First-principles data

With ωB97M-V//r²SCAN+rVV10 with a CCSD(T) cluster correction, we obtain for the etch step (*O)3SiF + HF(g) → (*O)2SiF2 + *OH (HF breaking the Si-O back bond) on amorphous SiO2 with 4.1 OH per nm² (at a site where one Si atom starts bonded to F at 1.58, O at 1.60, O at 1.61, O at 1.63 Å, 1.45 nm² cell) (remark: not checked against measurements; one patch of a glass that a learned potential made; one site of one small amorphous model; the reference surface relaxed to a lower form; the surface is metastable, as it has a lower form) an adsorption energy before reaction (negative if bound) of -0.43 eV and a reaction energy (from the separated reactants to the product) of -1.32 eV.
Calculations on the reaction H2O(g) + CH3* → OH* + CH4(g) (exchange with a surface group; the molecule's H atom bonds to the surface group's C atom, and the rest of the molecule stays on the surface) at a surface Ga atom on otherwise clean GaN(11-20) (one N neighbour carrying H, 1.14 nm² slab cell) with r²SCAN+rVV10 (remark: not checked against measurements) yield an adsorption energy before reaction (negative if bound) of -1.66 eV and a reaction energy (from the separated reactants to the separated products) of -0.20 eV.
With HSE06-D3(BJ)//r²SCAN+rVV10, we obtain for the reaction SiH3(g) + H* → SiH4(g) (abstraction by a radical) at a surface Si atom on H-covered Si(001)-2×1 (2.36 nm² cell) (remark: not checked against measurements) an adsorption energy before reaction (negative if bound) of -0.34 eV, a reaction energy (from the separated reactants to the separated products) of -0.54 eV, a reaction energy (from the separated reactants to the adsorbed products, before desorption) of -0.88 eV and a desorption energy of the gaseous product of 0.34 eV.
With r²SCAN+rVV10, we obtain for the etch step (*Ge)3GeH + H2(g) → (*Ge)2GeH2 + *GeH (H2 breaking the Ge-Ge back bond) on Ge(111), with one H on each top Ge atom (1.25 nm² cell) (remark: not checked against measurements) an adsorption energy before reaction (negative if bound) of -0.02 eV and a reaction energy (from the separated reactants to the product) of 1.07 eV.
Calculations on the etch step (*N)2GeF2 + HCl(g) → (*N)GeClF2 + *NH (HCl breaking the Ge-N back bond; once the site has reacted with 1 HF; Ge in place of the reacting Si atom; the site also has a dative bond to *NH2) on β-Si3N4(0001) with 6.0 × 10¹⁴ NH2/cm² and 6.0 × 10¹⁴ NH/cm² (simulation box with 1.50 nm² in-plane area) with r²SCAN+rVV10 (remark: not checked against measurements; a lower adsorbed state, with the proton already passed, may exist; a proton is already shared or passed in the adsorbed state) yield an adsorption energy before reaction (negative if bound) of -0.62 eV.
With rev-vdW-DF2//r²SCAN+rVV10, we obtain for the reaction SiHCl3(g) → SiCl3* + H* (dissociative adsorption) at neighbouring atoms of two dimers in one row (bare Ge and bare Ge) on clean Si(001)-2×1 (2.36 nm² cell) (remark: not checked against measurements) an adsorption energy before reaction (negative if bound) of -0.43 eV.
With ωB97M-V//r²SCAN+rVV10, we obtain for the reaction H2(g) + Cl* → H* + HCl(g) (exchange with a surface group; the two bonds swap partners) at a surface Si atom at a step's edge on otherwise H-passivated 4H-SiC(000-1) surface with bilayer-high steps (neighbouring Si atom carrying H, lateral cell area 2.62 nm²) (remark: not checked against measurements) an adsorption energy before reaction (negative if bound) of -0.06 eV, a reaction energy (from the separated reactants to the separated products) of 1.00 eV, a reaction energy (from the separated reactants to the adsorbed products, before desorption) of 0.76 eV and a desorption energy of the gaseous product of 0.24 eV.
With HSE06-D3(BJ)//r²SCAN+rVV10, we obtain for the reaction O-H* + MoO2Cl2 → O-MoO2Cl* + HCl (first ligand exchange) on hydroxylated (-111) surface of monoclinic HfO2, bearing 2.3 terminal and 2.3 bridging OH groups per square nanometre (slab model with a 1.31 nm² lateral cell) (remark: not checked against measurements) an adsorption energy before reaction (negative if bound) of -2.36 eV, a reaction energy (from the separated reactants to the separated products) of -1.42 eV, a reaction energy (from the separated reactants to the separated products, at the best site found) of -1.87 eV, a reaction energy (from the separated reactants to the adsorbed products, before desorption) of -2.04 eV and a desorption energy of the gaseous product of 0.62 eV.
Calculations on the etch step CH3Cl(g) → CH3 (on 1 O) + Cl (on 1 Ti) (CH3Cl breaking its C-Cl bond) on (110) face of rutile TiO2 without adsorbates (periodic surface cell, 1.15 nm² in area) with r²SCAN+rVV10 (remark: not checked against measurements; sensitive to the slab's thickness) yield an adsorption energy before reaction (negative if bound) of -0.71 eV and a reaction energy (from the separated reactants to the product) of -1.37 eV.